DFT results

formula & theory & La 5d PDOS at EF (states/eV/La atom) & La 4f PDOS at EF (states/eV/La atom) & Pt 5d PDOS at EF (states/eV/Pt atom) & Bi 6s PDOS at EF (states/eV/Bi atom) & Bi 6p PDOS at EF (states/eV/Bi atom) \\
\hline
half-Heusler LaPtBi & r2SCAN+rVV10 & 0.008 & 0.001 & 0.001 & 0.00 & 0.004 \\